r2SCAN run on CuSrTeF (101) in P4/nmm, Te termination above CuF finished: filled surface states above valence top = 0.37 eV, tensile surface stress averaged over directions = 0.4 N/m
r2SCAN run on potassium hexanitroruthenate(II) in R-3, (10-14) slab, O termination above O, K (out of KN), N (out of KN), O and K finished: filled surface states above valence top = 0.42 eV, tensile surface stress averaged over directions = 0.1 N/m
r2SCAN run on NaLuP2S6 in P-1, (-112) surface, ending in S (out of 3 S) over S, 2 S (out of 3 S) and S finished: filled surface states above valence top = 0.10 eV, tensile surface stress averaged over directions = 0.0 N/m
r2SCAN run on barium selenite (11-1) in P21/m, O termination above SeO finished: filled surface states above valence top = 0.11 eV, tensile surface stress averaged over directions = 0.6 N/m
r2SCAN+rVV10 run on thallium hexachloroplatinate (110) in Fm-3m, 2 Cl termination above Tl2PtCl2 finished: filled surface states above valence top = 0.14 eV, tensile surface stress averaged over directions = 0.0 N/m
r2SCAN run on RhPS (100) in Pca21, PS termination above Rh finished: filled surface states above valence top = 0.66 eV, empty surface states below conduction bottom = 0.59 eV, tensile surface stress averaged over directions = 0.0 N/m
r2SCAN run on wurtzite-stannite copper zinc silicon sulfide (230), a half layer of Cu2ZnSiS4 termination above Cu2ZnSiS4 finished: filled surface states above valence top = 0.34 eV, empty surface states below conduction bottom = 0.36 eV, tensile surface stress averaged over directions = -0.1 N/m
r2SCAN run on Mg2Al4Si5O18 in Cccm, (111) surface, ending in half a plane of O over O finished: filled surface states above valence top = 2.02 eV, empty surface states below conduction bottom = 1.04 eV, tensile surface stress averaged over directions = 1.6 N/m
r2SCAN run on yttrium oxyfluoride (100) in Pnma, F termination above Y finished: filled surface states above valence top = 0.28 eV, empty surface states below conduction bottom = 1.16 eV, tensile surface stress averaged over directions = 1.0 N/m
r2SCAN run on BaGa4O7 in P63/m, (10-11) surface, ending in half a plane of O over Ba (out of BaO2), 2 O (out of BaO2), Ga, Ga, O, half a plane of O and Ga finished: filled surface states above valence top = 1.33 eV, empty surface states below conduction bottom = 0.17 eV, tensile surface stress averaged over directions = 0.9 N/m
r2SCAN run on rubidium lithium gallium fluoride Rb2LiGaF6 in R-3m, (01-12) slab, Rb termination above F finished: filled surface states above valence top = 0.20 eV, tensile surface stress averaged over directions = 0.3 N/m
r2SCAN run on BaYAgO3 in P21/m, (011) surface, ending in Ba over O and AgO finished: filled surface states above valence top = 0.12 eV, tensile surface stress averaged over directions = 0.6 N/m
r2SCAN run on MnBaO2Se (131) in Cmcm, MnO termination above O finished: filled surface states above valence top = 0.23 eV, tensile surface stress averaged over directions = 0.7 N/m
r2SCAN run on breyite (calcium metasilicate) in P-1, (100) slab, O (out of CaO) termination above O, Ca (out of CaO) and SiO finished: filled surface states above valence top = 1.00 eV, empty surface states below conduction bottom = 0.26 eV, tensile surface stress averaged over directions = 1.1 N/m
r2SCAN+rVV10 run on AgLaBaSe2S (011) in Cmcm, Ag termination above Se finished: filled surface states above valence top = 0.37 eV, tensile surface stress averaged over directions = 0.7 N/m
r2SCAN+U run on CoZnP2O7 (010) in P21/c, Zn termination above Co finished: filled surface states above valence top = 0.17 eV, empty surface states below conduction bottom = 0.25 eV, tensile surface stress averaged over directions = 0.2 N/m